Computed values

1. clean Ir(111), C atom (bonded to N and 2 C, and to Ir of the surface; one of 2 alike) of intact adsorbed benzotriazole, adsorbed at an areal density of 0.98/nm²: r2SCAN on r2SCAN+rVV10 geometries Bader charge of C (ground state) 0.32 e, Bader charge of C (with the core hole, counting its charge) -0.80 e, adsorbate's gain of Bader electrons with the core hole (which overstates the charge transfer) 0.92, range of the initial-state C 1s shifts over the like atoms (highest less lowest) 0.22 eV
2. am-HfO2 with a surface OH concentration of 6.7 per nm², C atom (in C11H24HfN3; bonded to 3 H and N; one of 6 alike) of reacted HfCp(NMe2)3 (split into C9H17HfN2 (on O) and C2H7N (with H from the slab, with no bond to the surface)), adsorbed at an areal density of 0.84/nm²: r2SCAN on r2SCAN+rVV10 geometries (remark: one small patch, and a learned potential made the glass; other products may be lower) Bader charge of C (ground state) 0.35 e, Bader charge of C (with the core hole, counting its charge) -0.75 e, adsorbate's gain of Bader electrons with the core hole (which overstates the charge transfer) 0.08, range of the initial-state C 1s shifts over the like atoms (highest less lowest) 0.59 eV
3. a-SiO2 (4.1 Si-CH3/nm²), C atom (in CH3; bonded to 3 H, and to Si of the surface) of reacted AlMe3 (split into C2H6Al (on O) and CH3 (on Si)), adsorbed at an areal density of 0.69/nm²: r2SCAN on r2SCAN+rVV10 geometries (remark: one small patch, and a learned potential made the glass; other products may be lower) Bader charge of C (ground state) -0.75 e, Bader charge of C (with the core hole, counting its charge) -1.44 e, adsorbate's gain of Bader electrons with the core hole (which overstates the charge transfer) 0.22
4. amorphous Si3N4 with 4.3 NH2 and 4.3 NH per nm², C atom (bonded to 3 H and C) of intact adsorbed BuNH2, coverage 0.86 per nm²: r2SCAN on r2SCAN+rVV10 geometries (remark: one small patch, and a learned potential made the glass; the surface is metastable, as it has a lower form; a bond of the surface opens) Bader charge of C (ground state) 0.12 e, Bader charge of C (with the core hole, counting its charge) -1.09 e, adsorbate's gain of Bader electrons with the core hole (which overstates the charge transfer) 0.07
5. Ru(0001) slab with H adatoms in threefold fcc sites at full monolayer coverage, C atom (in C4H9O; bonded to 3 H and C) of reacted butanal (turned into C4H9O (with H from the slab, on Ru)), adsorbed at an areal density of 0.99/nm²: r2SCAN on r2SCAN+rVV10 geometries (remark: other products may be lower) Bader charge of C (ground state) 0.03 e
6. bare (100)-oriented silicon surface with asymmetric dimers in a primitive (2×2) pattern, C atom (bonded to 3 H and N) of intact adsorbed MeNH2, adsorbed at an areal density of 0.85/nm²: r2SCAN on r2SCAN+rVV10 geometries Bader charge of C (ground state) 0.28 e, Bader charge of C (with the core hole, counting its charge) -0.80 e, adsorbate's gain of Bader electrons with the core hole (which overstates the charge transfer) 0.22
7. OH-terminated 4H-SiC(0001) (one OH per surface Si atom), C atom (in C5H9N2, which has no bond to the surface; bonded to H and 2 N) of reacted 1,3-dimethylimidazol-2-ylidene (turned into C5H9N2 (with H from the slab, with no bond to the surface)), adsorbed at an areal density of 1.02/nm²: r2SCAN on r2SCAN+rVV10 geometries (remark: an idealized termination; other products may be lower) Bader charge of C (ground state) 0.99 e, Bader charge of C (with the core hole, counting its charge) -0.13 e, adsorbate's gain of Bader electrons with the core hole (which overstates the charge transfer) 0.11
8. bare α-Al2O3(0001), C atom (in C4H12NSi; bonded to 3 H and Si; C-Si 1.86 Å) of the adsorbed product of the step SiMe2(NMe2)2 → SiMe2(NMe2)* + NMe2*, coverage 0.73 per nm²: r2SCAN on r2SCAN+rVV10 geometries (remark: the product may have lower forms) Bader charge of C (ground state) -0.76 e, Bader charge of C (with the core hole, counting its charge) -1.42 e, adsorbate's gain of Bader electrons with the core hole (which overstates the charge transfer) 0.10
9. clean Mo(110), C atom (in C2H5; bonded to 2 H and C, and to 3 Mo of the surface) of reacted GaEt3 (split into C4H10Ga (on Mo) and C2H5 (on Mo)), adsorbed at an areal density of 0.89/nm²: r2SCAN on r2SCAN+rVV10 geometries (remark: other products may be lower) Bader charge of C (ground state) -0.48 e, Bader charge of C (with the core hole, counting its charge) -1.23 e, adsorbate's gain of Bader electrons with the core hole (which overstates the charge transfer) 0.67